First-principles data

compound & symmetry & theory & remark & result \\
\hline
WS$_2$–MoS$_2$ mixed crystal with 20% MoS$_2$ and Ta impurities at a density of 10^17.5 cm⁻³ (growth conditions: 1025 °C, anion share 0.7) & - & VASP (PBEsol) & in holes, at the solubility limit & log10 of the doping limit per cm³ 20.95 \\
Pt$_2$CuZn & P4/mmm & r2SCAN & - & density 15.61 g/cm³; energy above competing phases 2 meV/atom; cohesive energy 4.60 eV/atom; states at Fermi level 0.35 per eV per atom \\
Rb2Pd2Pt & P-3m1 & r2SCAN & - & magnetic moment 0.00 μB per atom \\
threefold vacancy beside Nb and Si in HfO2 at Δμ(O) = −3.4 eV & - & VASP (PBEsol, Makov-Payne) & - & relaxation energy of the first electron 0.860 eV; optical depth of the first electron 2.53 eV; correlation energy U 0.462 eV; binding energy 0.389 eV \\